Calculated properties

| Formula | Case | Method | Remark | Result |
|---|---|---|---|---|
| hydroxylated MgO(111) substrate with 13.1 × 10¹⁴ bridging OH groups/cm² | Cl atom (bonded to Hf; accepting an H bond from O; one of 4 alike) of intact adsorbed HfCl4, coverage 1.09 per nm² | r2SCAN+rVV10 | - | length of the Cl–Hf bond 2.44 Å; length of the hydrogen bond accepted from oxygen, measured between H and the acceptor 2.19 Å; Δz above the uppermost heavy atom of the adsorbate-free surface 2.8 Å |
| NH2/NH-terminated β-Si3N4(0001) with 6.0 NH2 nm⁻² and 6.0 NH nm⁻² | Cl atom (in Cl3Hf; bonded to Hf; accepting an H bond from N; one of 2 alike) of the adsorbed product of the step N-H* + HfCl4 → N-HfCl3* + HCl, coverage 0.67 per nm² | r2SCAN+rVV10 | the product may have lower forms | length of the Cl–Hf bond 2.52 Å; length of the hydrogen bond accepted from nitrogen, measured between H and the acceptor 2.30 Å; Δz above the uppermost heavy atom of the adsorbate-free surface 2.3 Å |
| monoclinic HfO2(-111) hydroxylated to 2.3 bridged and 2.3 terminal OH groups/nm² | Cl atom (bonded to Hf of the surface; accepting an H bond from O) of reacted SiCl4 (split into Cl3Si (on Hf and O) and Cl (on Hf)), coverage 0.76 per nm² | r2SCAN+rVV10 | other products may be lower | Cl–Hf(surf) bond length 2.53 Å; length of the hydrogen bond accepted from oxygen, measured between H and the acceptor 2.13 Å; Δz above the uppermost heavy atom of the adsorbate-free surface 0.8 Å |
| hydroxyl-covered monoclinic ZrO2(-111) with a bridging OH density of 4.5 × 10¹⁴ cm⁻² | Cl atom (bonded to Hf; one of 2 alike) of intact adsorbed HfCl4, coverage 0.75 per nm² | r2SCAN+rVV10 | a bond of the surface opens | length of the Cl–Hf bond 2.37 Å; Δz above the uppermost heavy atom of the adsorbate-free surface 3.6 Å |